Simulation summary

Calculations on copper(II) metavanadate (CuV2O6) in Cmce with r²SCAN+rVV10 yield a crystallographic density Dx of 4.20 g/cm³, an E_hull (compound itself excluded from the hull) of 99 meV atom⁻¹ and a cohesive energy of the solid of 5.52 eV/atom. Calculations on orthorhombic silicon(IV) selenide in Ibam with r²SCAN+rVV10 yield a crystallographic density Dx of 3.67 g/cm³, an E_hull (compound itself excluded from the hull) of 14 meV atom⁻¹ and a cohesive energy of the solid of 3.89 eV/atom. In the lab, it shows a density of 3.65 g/cm³. In the lab, SiSe2 (phase not stated) shows a cohesive energy of 3.61 eV per atom (heats of formation). Calculations on Li2MgNi3O8 in R-3m with r2SCAN yield a crystallographic density Dx of 4.32 g/cm³, an E_hull (compound itself excluded from the hull) of 34 meV atom⁻¹ and a cohesive energy of the solid of 4.52 eV/atom. With r2SCAN, we obtain for GeN in P3m1 a crystallographic density Dx of 4.92 g/cm³ and a cohesive energy of the solid of 4.29 eV/atom. With r2SCAN, we obtain for ZrGaAlGe in I-4m2 a crystallographic density Dx of 6.31 g/cm³, an E_hull (compound itself excluded from the hull) of 129 meV atom⁻¹, a cohesive energy of the solid of 4.40 eV/atom and a total DOS at the Fermi energy of 0.19 per eV per atom. Calculations on Zr4O5N2 in Amm2 with r2SCAN yield a crystallographic density Dx of 5.00 g/cm³, an E_hull (compound itself excluded from the hull) of 104 meV atom⁻¹ and a cohesive energy of the solid of 7.26 eV/atom. With r2SCAN, we obtain for Ca2BiVO6 in Cmc21 a crystallographic density Dx of 4.93 g/cm³, an E_hull (compound itself excluded from the hull) of -40 meV atom⁻¹ and a cohesive energy of the solid of 5.52 eV/atom. Calculations on Hf12Ta24CuC30 in C2/m (without spin polarization) with r2SCAN yield a crystallographic density Dx of 13.77 g/cm³, a cohesive energy of the solid of 8.28 eV/atom and a total DOS at the Fermi energy of 0.175 per eV per atom. Calculations on NbIn32Sn16Te15 in P2 with r²SCAN+rVV10 yield a crystallographic density Dx of 5.63 g/cm³ and a cohesive energy of the solid of 3.00 eV/atom. With r2SCAN, we obtain for Li2Al2SiAs4 in Pnma a crystallographic density Dx of 3.53 g/cm³, an E_hull (compound itself excluded from the hull) of 49 meV atom⁻¹ and a cohesive energy of the solid of 3.47 eV/atom. Calculations on CdIn6SnTe8Se4 in P1 with r²SCAN+rVV10 yield a crystallographic density Dx of 5.56 g/cm³, an E_hull (compound itself excluded from the hull) of 52 meV atom⁻¹ and a cohesive energy of the solid of 3.01 eV/atom. With r2SCAN, we obtain for Ca15Ir16In8 in Pmm2 (without spin polarization) a crystallographic density Dx of 8.72 g/cm³, a cohesive energy of the solid of 4.69 eV/atom and a total DOS at the Fermi energy of 0.52 per eV per atom. With r2SCAN, we obtain for Pt2RhGe in Cmcm a crystallographic density Dx of 14.87 g/cm³, a cohesive energy of the solid of 5.49 eV/atom and a total DOS at the Fermi energy of 0.582 per eV per atom. Calculations on Cu2SbTe2 in R-3m with r2SCAN yield a crystallographic density Dx of 6.24 g/cm³, an E_hull (compound itself excluded from the hull) of 13 meV atom⁻¹, a cohesive energy of the solid of 3.05 eV/atom and a total DOS at the Fermi energy of 0.35 per eV per atom. Calculations on HfZrWC3 in P6_3mc with r2SCAN yield a crystallographic density Dx of 11.53 g/cm³, an E_hull (compound itself excluded from the hull) of 18 meV atom⁻¹, a cohesive energy of the solid of 7.88 eV/atom and a total DOS at the Fermi energy of 0.02 per eV per atom. With r²SCAN+rVV10, we obtain for wurtzite ZnSe in P63mc a crystallographic density Dx of 5.32 g/cm³, an E_hull (compound itself excluded from the hull) of -490 meV atom⁻¹ and a cohesive energy of the solid of 3.00 eV/atom. Experimentally, it has a density of 5.26 g/cm³ (wurtzite, 300 K). Experimentally, ZnSe (F-43m) has a cohesive energy of 125 kcal/mol, or 2.71 eV per atom. Calculations on ordered RuGa0.5Al0.5 in Fm-3m with r2SCAN yield a crystallographic density Dx of 9.28 g/cm³, an E_hull (compound itself excluded from the hull) of 7 meV atom⁻¹, a cohesive energy of the solid of 5.27 eV/atom and a total DOS at the Fermi energy of 0.82 per eV per atom. Calculations on Nd7Sc8ThO24 in Pm with r2SCAN yield a crystallographic density Dx of 6.32 g/cm³, an E_hull (compound itself excluded from the hull) of 35 meV atom⁻¹ and a total DOS at the Fermi energy of 0.13 per eV per atom. With r²SCAN+rVV10, we obtain for La5Al4Br4 in I4/mcm a crystallographic density Dx of 5.39 g/cm³, an E_hull (compound itself excluded from the hull) of -1 meV atom⁻¹, a cohesive energy of the solid of 4.51 eV/atom and a total DOS at the Fermi energy of 0.48 per eV per atom. Calculations on CaMn(BO3)2 in R-3c with r2SCAN yield a crystallographic density Dx of 3.51 g/cm³, an E_hull (compound itself excluded from the hull) of 22 meV atom⁻¹ and a cohesive energy of the solid of 6.11 eV/atom. With r²SCAN+U, we obtain for FeTi4Sn3O16 in C2/m a crystallographic density Dx of 5.37 g/cm³ and an E_hull (compound itself excluded from the hull) of 51 meV atom⁻¹. With r2SCAN, we obtain for KAuO in I4/mmm a crystallographic density Dx of 6.44 g/cm³, an E_hull (compound itself excluded from the hull) of -57 meV atom⁻¹ and a cohesive energy of the solid of 3.33 eV/atom. With r²SCAN+rVV10, we obtain for plumbous oxide (PbO) in Aem2 a crystallographic density Dx of 9.69 g/cm³, an E_hull (compound itself excluded from the hull) of 12 meV atom⁻¹ and a cohesive energy of the solid of 4.24 eV/atom. As measured, PbO (phase not stated) has a density of 9.6 g/cm³ and a cohesive energy of 662 kJ/mol (heats of formation). With r2SCAN, we obtain for Sc2Zr2GeS8 in C2/m a crystallographic density Dx of 3.31 g/cm³, an E_hull (compound itself excluded from the hull) of 66 meV atom⁻¹ and a cohesive energy of the solid of 5.26 eV/atom. Calculations on Ba2MgH6 in P-3m1 with r²SCAN+rVV10 yield a crystallographic density Dx of 3.94 g/cm³, an E_hull (compound itself excluded from the hull) of 19 meV atom⁻¹ and a cohesive energy of the solid of 2.83 eV/atom. Calculations on Li3Mg5Ti14Si2O32 in P1 with r²SCAN+U yield a crystallographic density Dx of 3.79 g/cm³ and an E_hull (compound itself excluded from the hull) of 35 meV atom⁻¹. Calculations on V4Mo3Tc in R-3m with r2SCAN yield a crystallographic density Dx of 8.67 g/cm³, an E_hull (compound itself excluded from the hull) of 10 meV atom⁻¹, a cohesive energy of the solid of 5.45 eV/atom and a total DOS at the Fermi energy of 0.55 per eV per atom. Calculations on EuIn15Te7Se16I in P1 with r²SCAN+rVV10 yield a crystallographic density Dx of 5.07 g/cm³, an E_hull (compound itself excluded from the hull) of 44 meV atom⁻¹ and a cohesive energy of the solid of 3.25 eV/atom. Calculations on LiBiSe2 in Fd-3m with r²SCAN+rVV10 yield a crystallographic density Dx of 6.50 g/cm³, an E_hull (compound itself excluded from the hull) of -20 meV atom⁻¹ and a cohesive energy of the solid of 3.22 eV/atom. With r²SCAN+rVV10, we obtain for CsGe2SiP3 in Pnma a crystallographic density Dx of 3.82 g/cm³ and a cohesive energy of the solid of 3.82 eV/atom. Calculations on barium ruthenium trioxide (BaRuO3) in Cmcm with r2SCAN yield a crystallographic density Dx of 6.83 g/cm³, an E_hull (compound itself excluded from the hull) of 141 meV atom⁻¹ and a cohesive energy of the solid of 5.28 eV/atom. Calculations on LiFeVO4 in Imma with r²SCAN+U yield a crystallographic density Dx of 4.23 g/cm³.